First-principles data

| compound | space group | method | ⟨V_Bader⟩(Ag) [Å3] | ⟨V_Bader⟩(C) [Å3] | ⟨V_Bader⟩(O) [Å3] | ⟨V_Bader⟩(N) [Å3] | ⟨V_Bader⟩(H) [Å3] | ⟨V_Bader⟩(S) [Å3] |
|---|---|---|---|---|---|---|---|---|
| C8H10Ag2N6O4S | C2/c, #15 | r²SCAN+rVV10 | 20.7 | 8.4 | 15.6 | 13.3 | 4.2 | 3.5 |